Computed values

An O atom (bonded to 1 In, 1 Ga and 2 Zn; 3.54 Å from the defect) at interstitial H (charge -1; as a hydroxyl; nearest metals Zn at 2.6 Å, In at 2.8 Å, Ga at 2.9 Å, Ga at 2.9 Å and In at 3.1 Å) in low-density non-crystalline InGaZnO₄ (mass density 5.53 g/cm³) was studied in DFT (r2SCAN) (remark: not checked against measurements; a learned potential made the glass; it may ionize in a larger cell; metals trap two of the electrons, and in HSE06 such forms are almost never as stable as charge +1; without the cell's charged background, about 0.2 eV higher per unit of positive charge; with the core hole its sign may differ), where its ΔE_B(O 1s, initial state) with respect to the pristine-film O average equals 0.18 eV and its O 1s binding energy shift in the initial-state approximation, relative to the same atom without the defect equals 0.04 eV.